Task: estimate the rev-vdW-DF2 result for the reaction SiFI3* → SiFI2* + I* on Co/Si-terminated CoSi(100) (remark: not checked against measurements).
Answer: ΔE_rxn (species adsorbed separately) -0.55 eV

Q: What does DFT (LDA) give for the rutile phase of TiO₂ (film orientation: (101), biaxial strain: -1%, SG: P21/c) (remark: not checked against measurements)?
A: The strain energy E_strain relative to the zero-stress cell is 7.4 meV per formula unit and the mean in-plane stress σ_∥ (tension positive) is -4.1 GPa.

Task: estimate the transition-state theory with Eckart tunneling on CCSD(T)//ωB97X-D3(BJ) result for the gas-phase ligand exchange BCl3 + SiH4 → BHCl2 + SiH3Cl (remark: not checked against measurements).
Answer: base-10 logarithm of the limiting high-pressure rate constant k_∞ in cm³ molecule⁻¹ s⁻¹ at 100 °C -28.0, base-10 logarithm of the limiting high-pressure rate constant k_∞ in cm³ molecule⁻¹ s⁻¹ at 200 °C -24.8, base-10 logarithm of the limiting high-pressure rate constant k_∞ in cm³ molecule⁻¹ s⁻¹ at 300 °C -22.7 and base-10 logarithm of the limiting high-pressure rate constant k_∞ in cm³ molecule⁻¹ s⁻¹ at 400 °C -21.1

Q: What does r2SCAN with HSE06 band edges give for an Al interstitial defect in bixbyite scandia (remark: a lower state may be missing; an unsure finite-size correction; the host's gap may be too narrow; the carriers probably lie mostly on the host's atoms)?
A: The transition level ε(+3/+1) measured from the VBM is 4.47 eV and the transition level ε(+3/+1) measured down from the CBM is 1.22 eV.

Task: estimate the r2SCAN on r2SCAN+rVV10 geometries result for La in place of Hf at the 180° domain wall on (010) in polar orthorhombic (Pca21) HfO2 (with the tetragonal pattern reversed and the polar layers in register, which is locally Pbca, charge -1, defect at (0, 0, 0) of the non-polar parent's cell, one defect per 106 Å² of wall, wall moving with oxygen crossing the cation plane) (remark: not checked against measurements; uncorrected for its images' field, which can attract the wall).
Answer: domain-wall step barrier through the defect, easier direction 1.616 eV, activation energy of the single wall step that crosses the defect, taken in the harder direction 1.714 eV, overall DW propagation barrier across the defect site (easier direction) 1.727 eV and E_a for domain-wall motion past the defect (overall, hard direction) 1.814 eV

Task: estimate the r2SCAN+rVV10 result for P21/c-phase Hf₀.₅Zr₀.₅O₂ with 6.25% of cation sites La, 3.12% of cation sites Ce and 1.56% of O sites vacant to compensate charge (cell and ions relaxed to zero stress, single Zr₁₅Hf₁₄La₂CeO₆₃ SQS cell) (remark: not checked against measurements).
Answer: mean electronic dielectric constant 4.81

Task: estimate the rev-vdW-DF2 result for CH₃N adsorbed on the Mo(321) surface.
Answer: nearest surface Mo distance from adsorbate N 2.05 Å, adsorbate C–H bond length 1.10 Å and adsorbate C–N bond length 1.47 Å

Q: What does DFT-r2SCAN give for CaIr2Ge2 [I4/mmm] (r2SCAN structure)?
A: The resistivity–mean free path product for transport along a, constant-λ approximation is 23.0 ×10⁻¹⁶ Ω m², the (ρ₀λ)_c, constant mean free path is 14.3 ×10⁻¹⁶ Ω m² and the resistivity times electron mean free path (same λ for all states, from the directional mean of the conductivity) is 19.1 ×10⁻¹⁶ Ω m².

Task: estimate the optB88-vdW//rev-vdW-DF2 result for the reaction AlH2* → AlH* + H* on Pt(111) (remark: this method puts whole depositions too far uphill; a bond is so stretched that an adsorbate may be little more than its pieces).
Answer: ΔE_rxn (species adsorbed separately) -0.55 eV

Q: What does rev-vdW-DF2//r2SCAN+rVV10 give for PhSH adsorbed on Si0.5Ge0.5(100)-(2×1), with one H on each dimer atom (coverage 0.82 per nm², intact) (remark: not checked against measurements; one random arrangement of the alloy)?
A: The adsorption energy, negative when adsorption is favourable is -0.41 eV.

Task: estimate the RPBE result for gallium(III) phosphide [F4̄3m] (under uniaxial tension along [100], all other stress components relaxed).
Answer: true stress at 15% elongation 14.4 GPa, true stress at 17.5% elongation 16.4 GPa, true stress at 20% elongation 18.2 GPa, true stress at 22.5% elongation 19.7 GPa, true stress at 25% elongation 20.9 GPa and true stress at 27.5% elongation 21.7 GPa

Q: What does DFT-HSE06 give for fluorine substituting for oxygen in amorphous indium gallium zinc oxide (In:Ga:Zn = 1:1:2) (at an O position whose bonds measured 1.86 and 1.88 Å to Ga and 1.99 Å to Zn before the defect was introduced) (remark: a learned potential made the glass; not checked against measurements; one site in one model; the ion has left its site, so it's more like an interstitial near a neutral vacancy; includes a lasting rearrangement of the glass)?
A: The transition level ε(+1/-1) measured down from the CBM is -0.60 eV.

Task: estimate the rev-vdW-DF2 result for COOH(ads) → CO₂(ads) + H(ads) on the Ir(111) surface (remark: this method missed its lab check).
Answer: E_TS − E_IS, with the adsorbed reactant as initial state 1.01 eV

Task: estimate the ωB97X-D3(BJ) result for gaseous SiMe3(NEt2) (name: (diethylamino)trimethylsilane).
Answer: max. bond angle C-Si-N 112 deg

Task: estimate the HSE06+rVV10 on r2SCAN+rVV10 geometries result for single Ru atom on freestanding 1H-MoS₂ monolayer with an S divacancy formed by removing the top and bottom S atoms of one column (remark: not checked against measurements).
Answer: through-plane migration barrier across the sheet from the landing site 2.71 eV

Q: What does RPBE give for the Σ5 (430)/(100)[001] asymmetric tilt grain boundary in rock-salt TiN (remark: not checked against measurements)?
A: The σ_GB (grain boundary energy) is 1.668 J m⁻².

Task: estimate the RPBE//r2SCAN+rVV10 result for the reaction Zn* + 2 HCl(g) + 2 CH3CN(g) → Zn vacancy holding 2 H + ZnCl2(CH3CN)2(g) at a top Zn atom (originally bonded to 3 O) on adsorbate-free wurtzite ZnO(101̄0) (A = 1.34 nm² per surface cell) (remark: not checked against measurements).
Answer: ΔE_overall per atom removed -2.17 eV

Task: estimate the r2SCAN ΔSCF on r2SCAN+rVV10 geometries result for a surface Si atom (bonded to 4 N; 0.6 Å below the surface's top heavy atom; one of 3 alike) of bare (101̄0)-oriented β-Si₃N₄ surface (remark: its lab check passed, but had no case like this).
Answer: Si 2p3/2 core ionization energy (vacuum-level reference, calibrated using one measured peak) 108.38 eV, ΔE_B(Si 2p3/2) relative to the substrate line 0.99 eV, initial-state contribution to the substrate-referenced silicon 2p3/2 binding-energy shift 1.06 eV and final-state (screening) contribution to the Si 2p3/2 binding energy shift from the substrate line -0.07 eV

Q: What does HSE06 on r2SCAN geometries give for an O atom (bonded to 3 In and 1 Ga; 3.96 Å from the defect) at interstitial H (charge +1; as a hydroxyl; nearest metals In at 2.6 Å, In at 2.8 Å, In at 2.9 Å, In at 3.0 Å and Ga at 3.1 Å) in amorphous In-Ga-Zn-O (In:Ga:Zn = 2:2:1) (remark: such values missed their lab check; a learned potential made the glass)?
A: The NQCC C_Q for ¹⁷O is 3.26 MHz.

Q: What does HSE06 + Boltzmann transport with a constant relaxation time give for TiReSi (titanium rhenium silicide) [P6̄2m] (r2SCAN lattice parameters and atomic positions) (remark: the same calculation in r2SCAN missed its lab check on Hall coefficients for a constant mean free path; so anisotropic that a polycrystal's value can lie far from the mean)?
A: The ordinary R_H at 295 K (H ∥ a, low-field limit, negative if electron-like) is 8.88 ×10⁻¹⁰ m³/C, the low-field ordinary Hall coefficient R_H at 295 K for B ∥ c is 6.06 ×10⁻¹⁰ m³/C and the low-field ordinary Hall constant at 295 K, averaged over field directions (positive if hole-like) is 7.94 ×10⁻¹⁰ m³/C.

Task: estimate the binary-encounter-Bethe (BEB) theory on Hartree-Fock orbitals with an ωB97M-V threshold result for gaseous TaF4(OiPr) (name: tetrafluoro(isopropoxo)tantalum) (remark: not checked against measurements; Hartree-Fock's electronic state may differ from DFT's).
Answer: total electron-impact ionization cross section at the peak 15.3 Å² and electron kinetic energy at the ionisation cross-section peak (E_peak) 102 eV

Q: What does DFT-PBEsol give for B-doped wurtzite GaN with B on 16.7% of cation sites ((0001) film, ε_xx = ε_yy = -1%, single SQS cell (Ga₄₀B₈N₄₈), lowest unconstrained switching pathway found, 48 f.u. switched) (remark: not checked against measurements)?
A: The polarization reversal barrier is 111.3 meV per formula unit.

Q: What does r2SCAN+rVV10 give for Gd-doped wurtzite GaN with Gd on 33.3% of cation sites ((0001) thin film under +3% biaxial strain, one quasirandom Ga₃₂Gd₁₆N₄₈ supercell, monodomain state) (remark: this method missed its lab check)?
A: The d33,f (clamped film, out-of-plane) is 9.71 pm/V.

Task: estimate the PBE0-D3(BJ) result for the gas-phase reaction SiEtCl3 → SiEtCl2 + Cl.
Answer: Si-Cl internuclear distance to the outgoing ligand in the undissociated reactant 2.042 Å, total Wiberg-Mayer bond index to the leaving ligand 0.89, relaxed force constant (1/compliance constant) of the scissile bond 283 N/m, net Bader charge on the leaving group in the reactant -0.76 e and D_e (frozen fragment geometries) 465 kJ/mol

Task: estimate the ωB97M-V//ωB97X-D3(BJ) result for the gas-phase dissociative ionization e⁻ + BCl2(O2CH) → BCl2 + O2CH⁺ (rearranged) + 2 e⁻ (remark: not checked against measurements).
Answer: thermochemical onset at 0 K 13.15 eV

Q: What does r2SCAN+rVV10 give for trichloro(propyl)silane adsorbed on clean Cu(111) surface (slab cell with a surface area of 0.88 nm²)?
A: The energy change on adsorption of the intact molecule (negative if bound) is -0.75 eV.

Q: What does r2SCAN with HSE06 band edges give for a Cr interstitial defect in tetragonal BTO (remark: the perfect host is probably unstable at 0 K; a lower state may be missing)?
A: The zero-phonon line (ZPL) for electron capture at q = +3 is 1.75 eV, the reorganisation energy λ for electron capture by a centre of charge +3 is 0.89 eV, the mean phonon energy E_ph for capture of an electron by the +3 charge state is 76 meV, the lower bound to the Huang-Rhys S factor for electron capture at a centre in charge state +3 is 11.7, the classical activation energy for non-radiative electron capture by a centre of charge +3 is 0.21 eV and the spectral width of the emission at room temperature (e⁻ capture, initial q = +3) is 0.64 eV.

Q: What does scalar-relativistic LDA give for an isolated pair of neutral P and Mo atoms (lowest electronic state found, relative to the separate atoms) (remark: not checked against measurements)?
A: The interatomic potential at 0.2 Å is 11373.5 eV, the interatomic potential at 0.25 Å is 6959.1 eV, the interatomic potential at 0.3 Å is 4552.6 eV, the interatomic potential at 0.35 Å is 3157.5 eV, the interatomic potential at 0.4 Å is 2266.8 eV and the interatomic potential at 0.45 Å is 1622.9 eV.

Task: estimate the r2SCAN-D4//ωB97X-D3(BJ) result for gaseous AgCl(CNMe) (name: chloro(methyl isocyanide)silver) (remark: not checked against measurements).
Answer: vertical IP 9.07 eV, adiabatic ionization potential 9.09 eV, AEA 0.79 eV and E(neutral) − E(anion) at the anion's equilibrium geometry 1.84 eV

Q: What does transition-state theory on r2SCAN+rVV10 (no better than guessing on published processes) give for the initial uptake of tetraisopropoxohafnium with no inhibitor on NH₂/NH-terminated a-Si₃N₄ (4.3 and 4.3 nm⁻², respectively) versus OH-terminated a-SiO₂ (4.1 nm⁻²) (precursor partial pressure 10 Pa) (remark: this method missed its lab check on sticking probabilities; first steps on ideal surfaces, not a film's selectivity; one patch of a glass that a learned potential made; the slab has a lower form; this approach missed its lab check on selectivity)?
A: The lg of the rate of uptake on Si₃N₄ divided by the rate of uptake on SiO₂, T = 150 °C is 0.0, the lg of the rate of uptake on Si₃N₄ divided by the rate of uptake on SiO₂, T = 250 °C is 0.0 and the lg of the rate of uptake on Si₃N₄ divided by the rate of uptake on SiO₂, T = 350 °C is -0.5.

Task: estimate the r2SCAN+rVV10 result for the reaction Si-O + HF → Si-F + H-O of one molecule with one Si-O bond in amorphous SiO₂ (low density) (at one 1.63 Å bond picked for a low product, with the attacked Si bonded to 4 O, and the leaving O to 2 Si at an angle of 160° to the bond, with the molecule beside it, before it reacts) (remark: the glass is a bond-switching model).
Answer: r(Si_attacked–O_leaving) 1.63 Å, d(Si–F) between the attacked atom and the F from the molecule 2.88 Å, distance of the transferred hydrogen atom from the molecule's fluorine atom 0.95 Å and O(leaving)–H(transferred) distance 3.27 Å

Q: What does DFT-HSE06 give for an O vacancy with added N near the interface of amorphous Al2O3 on amorphous In3GaZn2O8 (6.7 Å into the amorphous In3GaZn2O8 from interface 2) (remark: one site in one model; this method missed its lab check)?
A: The one third of the trace of the 14N hyperfine tensor A, atom with the most spin, charge state +2 is 35.6 MHz.